Calculated properties

[r²SCAN] ScZr4Se8 (R-3m): colour CIELAB (L*) = 68, colour CIELAB (a*) = -13, colour CIELAB (b*) = 15, colour CIELAB (C*) = 19
[r²SCAN] Y2Sc2CBi2 (I4/mmm, #139): colour CIELAB (L*) = 66, colour CIELAB (a*) = 1, colour CIELAB (b*) = -7, colour CIELAB (C*) = 7
[r²SCAN] BaPdSn3 (I4mm, #107): colour CIELAB (L*) = 80, colour CIELAB (a*) = -2, colour CIELAB (b*) = 2, colour CIELAB (C*) = 3
[r²SCAN] Sc2AgSn (P4/mmm, #123): colour CIELAB (L*) = 70, colour CIELAB (a*) = 0.00, colour CIELAB (b*) = 0.00, colour CIELAB (C*) = 0.00
[r²SCAN] CaMgAgIn (F-43m, #216): colour CIELAB (L*) = 87, colour CIELAB (a*) = -5, colour CIELAB (b*) = 10, colour CIELAB (C*) = 11
[r²SCAN] La6Ag3N2 (I4/mmm): colour CIELAB (L*) = 73, colour CIELAB (a*) = 7, colour CIELAB (b*) = 13, colour CIELAB (C*) = 15
[r2SCAN+rVV10] K3Ag2SnCl9 (P-3m1, #164): colour CIELAB (L*) = 41, colour CIELAB (a*) = -3, colour CIELAB (b*) = -2, colour CIELAB (C*) = 4
[r²SCAN] LuNi4B (P6/mmm, #191): colour CIELAB (L*) = 83, colour CIELAB (a*) = 0.00, colour CIELAB (b*) = 2, colour CIELAB (C*) = 2